{"formula": "tetragonal In2ScYN4", "sg": "P4mm, tetragonal", "xc": "DFT-LDA", "reciprocal of the direction-averaged inverse hole effective mass [m_0]": 0.730}
{"formula": "triclinic C2ClNO", "sg": "P-1, triclinic", "case": "pressurized to 1.5 GPa", "xc": "r2SCAN+D3(BJ)", "remark": "without LO-TO splitting", "highest optical phonon frequency at Γ [cm^-1]": 2308}